amorphous InGaZnO4 of low density (5.24 g/cm³), O atom (bonded to 1 Ga and 2 Zn; 2.68 Å from the defect) at an O vacancy holding one H (charge -1; as H on metal; the missing O was bonded to 1 Ga and 2 Zn; nearest metals Zn at 1.3 Å, Zn at 1.6 Å, Ga at 1.7 Å, In at 3.1 Å and Zn at 3.5 Å) by HSE06 on r²SCAN geometries (remark: such values missed their lab check; a learned potential made the glass; metals trap two of the electrons, and in HSE06 such forms are almost never as stable as charge +1) → ¹⁷O quadrupolar coupling constant C_Q 5.57 MHz